Calculated properties

Co1 Si2 (#225), added Pt atom, on a Co site, having kicked out the Co atom by r2SCAN (remark: not checked against measurements; a lower pair with a displaced host atom isn't counted; probably only metastable against splitting into two defects) → relative formation energy of Pt (most stable site = 0) under extreme Co-rich conditions, at which a native defect forms at no energy cost 0.23 eV, relative formation energy of Pt (most stable site = 0) under extreme Si-rich conditions, at which a native defect forms at no energy cost 1.17 eV, relative formation energy of Pt (most stable site = 0) at chemical potentials midway between the two limits 0.70 eV